Calculated properties

DFT (PBEsol) run on Zr₂TaNb₃N₆ in Pm, No. 6, N-site P (next to 3 Nb and 3 Zr), site fraction 1/12 (remark: doubtful: it relaxed to a cell whose proportions differ from the given one's by over 8%) finished: substitutional energy = 3.51 eV
r2SCAN meta-GGA run on MgSeO₄ in I4̄, No. 82, O-site As, site fraction 1/16 finished: computed widest band gap in the vicinity of the Fermi level = 1.396 eV, computed HOMO-LUMO gap = 1.396 eV
HSE06 hybrid DFT run on Ag₅F₃Br₂ (100) in C2/m, No. 12, 10.3 Å thick finished: computed E_gap = 1.53 eV
LDA+U run on Ba₃MnGe₂O₈ in P3̄m1, No. 164, neutral missing Ba atom (23-fold site), periodic cell with 28 atoms finished: net spin magnetisation per cell = 8 μB, maximum site-projected spin moment = 4.128 μB
MS1 run on Sr₃Pd₂As₃ (110) in Cmcm, No. 63, 8.1 Å thick (remark: doubtful: it includes the strain energy of another functional's geometry) finished: E_surf = 0.94 J/m²
DFT (PBEsol) run on HfIn2, (010) film, about 14 Å thick, with Cd for the outermost In finished: density of states within about 0.2 eV of the Fermi energy = 0.582 states/eV per atom
HSE06 hybrid DFT run on Ca₂CuN₂ in I4/mmm, No. 139, neutral N antisite on the Cu site, 25-site supercell, all Δμ = 0 relative to the elemental phases (remark: doubtful: it includes the strain energy of another functional's geometry) finished: E_form = -2.83 eV
PET-OMAD-S (machine-learned potential) run on Ni₆Zn₂N in P4/mmm, No. 123, Zn-site In, site fraction 1/8 finished: substitutional energy = 0.31 eV